First-principles data

[transition-state theory with Eckart tunneling on CCSD(T)//ωB97X-D3(BJ)] the gas-phase protolysis RuHF4 + H2 → RuH2F3 + HF (remark: the same calculation in ωB97M-V missed its lab check on rates; a lower saddle may exist; one step's saddle wasn't found in DFT; needs a change of spin, so may be far slower; its basis overbinds saddles with such heavy atoms, so the barrier is probably too low): log10 k_inf (quartet channel, T = 100 °C, k_inf in cm3 molecule-1 s-1) = -33.1, log10 k_inf (quartet channel, T = 200 °C, k_inf in cm3 molecule-1 s-1) = -29.7, log10 k_inf (quartet channel, T = 300 °C, k_inf in cm3 molecule-1 s-1) = -27.0, log10 k_inf (quartet channel, T = 400 °C, k_inf in cm3 molecule-1 s-1) = -24.8